r2SCAN+rVV10//rev-vdW-DF2 run on CH3CHO* on Pt(111) (remark: the same calculation in rev-vdW-DF2 missed its lab check on binding energies) finished: ΔG_ads (harmonic approximation, 200 °C, 10 Pa) = 0.45 eV, ΔG_ads (harmonic approximation, 300 °C, 10 Pa) = 0.72 eV, ΔG_ads (harmonic approximation, 400 °C, 10 Pa) = 1.00 eV